Calculated properties

Task: estimate the PET-OMAD-S (machine-learned potential) result for a sheet of InSb3Se3TeS2.
Answer: energy of mixing from InSb3Se3Te3 and InSb3Se3S3 as such sheets 28.65 meV/atom